DFT results

RPA@PBEsol gives Mn4AlC2As (space group P-6m2) (no spin) (remark: doubtful: it includes the strain energy of another functional's geometry) an energy difference ΔE with respect to the ferromagnetically initialised state of 166.5 meV per Mn atom.
r²SCAN gives InMnGaCl6 (space group P312) (spins alternating (10-10) planes) (remark: doubtful: it includes the strain energy of another functional's geometry) an energy difference ΔE with respect to the ferromagnetically initialised state of 0.01 meV per Mn atom.